DFT results

We ran r²SCAN on Cu substituting for Ni (4-fold site) in CaLa2Ni4Ga2 (space group C2/m) (1 in 12) and found that its length of lattice vector a is 10.31 Å, its lattice parameter b is 4.195 Å, its cell length c is 8.179 Å, its average nearest-neighbor distance at the 4-coordinate dopant site is 2.585 Å and its relative change in volume per atom is 0.604 %.

When Bi2Se3 (space group P21/m) is calculated with HSE06, the computed largest gap near EF is 1.494 eV and the computed HOMO-LUMO gap is 1.494 eV. Experimentally, Bi2Se3 (tetradymite, R-3m) has a band gap of 0.27 eV (298 K).

When a Va_Nb⁰ center (4-fold site) in MgTiNb₂O₈ (space group C2, monoclinic) (24-site supercell) is calculated with PBEsol, the net spin magnetic moment per cell is 5 Bohr magnetons and the highest spin magnetic moment among all atomic sites is 1.018 Bohr magnetons.

When a N_C⁰ center in Ti₂VCN₂ (space group I4/mmm, tetragonal) (30-site supercell) is calculated with r2SCAN+rVV10, the electronic DOS in a window of about ±0.4 eV centered on the Fermi energy is 0.424 states/eV per atom.

We ran HSE06 on a Va_N⁰ center (next to 3 Sc and 3 Ti) in Sc₅Ti₃N₈ (space group R3̄m, rhombohedral) (32-atom supercell, elemental reference states) (remark: doubtful: it includes the strain energy of another functional's geometry) and found that its energy of formation is 3.61 eV.

When an Ag_Pt center in IrCo₂Pt (space group P4/nmm, tetragonal) (sublattice concentration 1/8) is calculated with r²SCAN, the electronic DOS in a window of about ±0.4 eV centered on the Fermi energy is 0.872 states/eV per atom, the DOS spin polarization near EF is -40.49 %, the net spin magnetic moment per cell is 41.84 Bohr magnetons and the highest spin magnetic moment among all atomic sites is 2.116 Bohr magnetons.

When VInF₃(110) surface (space group C2/m, monoclinic) (11.1 Å thin film) is calculated with r2SCAN+D3(BJ)-ATM, the electron work function is 4.04 eV.

We ran HSE06 on the (010) surface of NbP2 (space group C2/m) (8.1 Å film) and found that its computed band-gap energy is 0.00 eV.